ScZr2Al in I-4m2 by DFT (PBEsol) => elastic constant C13 58.58 GPa, elastic constant C33 146.7 GPa, elastic constant C44 57.66 GPa, Drude plasma energy (mean over directions) 2.649 eV, Drude plasma energy (in the basal plane) 2.635 eV, Drude plasma energy (along c) 2.677 eV
V₃Pd₂ in I4/mmm, no. 139 by PET-OMat-S (machine-learned potential) => shear modulus (Hill average) 48.91 GPa, Young's modulus (Hill average) 134.0 GPa, elastic constant C11 221.3 GPa, elastic constant C12 144.9 GPa, elastic constant C13 151.6 GPa, elastic constant C33 204.8 GPa